Calculated properties

## rhombohedral Br1 Cl2 Rb1 in R-3m, -1% (0001) biaxial strain
r2SCAN results
remark: doubtful
directionally averaged hole effective mass (harmonic mean): 1.924 m0

## Li9BiSb2 in Immm, -0.75% biaxial strain in the (001) plane
r2SCAN results
directionally averaged hole effective mass (harmonic mean): 0.275 m0
elastic strain energy: 0.576 meV per atom
direction-averaged in-plane stress σ<sub>ip</sub> (positive for tension): -0.697 GPa

## cubic Bi1 O6 Pb2 Sc1 in Fm-3m
WC results
remark: doubtful
directionally averaged hole effective mass (harmonic mean): 1.548 m0

## monoclinic S1 Se1 Si1 in P2<sub>1</sub>/c, under uniaxial strain of -1% in the [001] direction
rev-vdW-DF2 results
remark: doubtful
directionally averaged hole effective mass (harmonic mean): 1.731 m0

## Lu3CuSiSe7 in P63
N12 results
directionally averaged hole effective mass (harmonic mean): 0.666 m0

## triclinic Br2 I2 Na2 Zn1 in P1
PBEsol results
remark: doubtful
directionally averaged hole effective mass (harmonic mean): 1.267 m0

## orthorhombic Hf1 O8 Zr3 in C222, same cell size and shape as HfTi<sub>3</sub>O<sub>8</sub>
PBEsol results
directionally averaged hole effective mass (harmonic mean): 0.971 m0

## monoclinic Ba1 Hf2 O7 Zr1 in C2, same cell size and shape as BaZrTi<sub>2</sub>O<sub>7</sub>
PBEsol results
remark: doubtful
directionally averaged hole effective mass (harmonic mean): 2.211 m0

## Cl in Pbca
rVV10 results
remark: doubtful: it relaxed to a cell whose proportions differ from the given one's by over 8%
directionally averaged hole effective mass (harmonic mean): 2.025 m0

## C4H8N3O4As in P1, at 2 GPa
rVV10 results
remark: doubtful
directionally averaged hole effective mass (harmonic mean): 4.021 m0

## monoclinic Bi1 S3 Sc1 Se2 Sn2 in Cm
PBEsol results
directionally averaged hole effective mass (harmonic mean): 0.259 m0

## trigonal Ca3 S1 Te2 in P-3m1
LDA results
directionally averaged hole effective mass (harmonic mean): 0.349 m0
Hill shear modulus: 33.15 GPa
Hill Young's modulus E<sub>H</sub>: 81.60 GPa
single-crystal elastic constant C11: 91.22 GPa
single-crystal elastic constant C12: 26.83 GPa

## tetragonal Al1 O8 Ta2 Ti1 in I-4, same cell size and shape as YAlTa<sub>2</sub>O<sub>8</sub>
r2SCAN results
remark: doubtful
directionally averaged hole effective mass (harmonic mean): 4.584 m0

## monoclinic Cd1 Li2 S2 Se2 Si1 in Pm
LDA results
directionally averaged hole effective mass (harmonic mean): 0.807 m0

## monoclinic Ge1 O2 in P2<sub>1</sub>/c
rev-vdW-DF2 results
remark: doubtful
directionally averaged hole effective mass (harmonic mean): 7.959 m0

## monoclinic Br6 Cs1 I1 in C2/m
LAK results
directionally averaged hole effective mass (harmonic mean): 0.597 m0

## Rb2ScSbSe4 in P2/m
HSE06 results
remark: doubtful
directionally averaged hole effective mass (harmonic mean): 0.581 m0

## Ba3PbW2O6F8 in P1, on the lattice of Ba3CaW2O6F8
PBEsol results
remark: doubtful
directionally averaged hole effective mass (harmonic mean): 3.671 m0

## α-NiMoO4 in C2/m, +1.6% biaxial strain in the (001) plane
r2SCAN results
remark: doubtful
directionally averaged hole effective mass (harmonic mean): 1.430 m0

## hexagonal Ca1 H6 Lu1 Na1 in P-6
WC results
directionally averaged hole effective mass (harmonic mean): 1.511 m0

## rhombohedral O3 Si1 Zn1 in R32, -1% (0001) biaxial strain
PBEsol results
remark: doubtful
directionally averaged hole effective mass (harmonic mean): 1.266 m0

## CsK2InBr4 in I4/mmm, at 1 GPa
r2SCAN results
directionally averaged hole effective mass (harmonic mean): 0.449 m0

## Pb2YSbO6 in Fm-3m, on the lattice of Ba2YSbO6
LDA results
remark: doubtful
directionally averaged hole effective mass (harmonic mean): 1.729 m0

## monoclinic benzene (C6H6) in P21/c
rev-vdW-DF2 results
remark: doubtful
directionally averaged hole effective mass (harmonic mean): 3.873 m0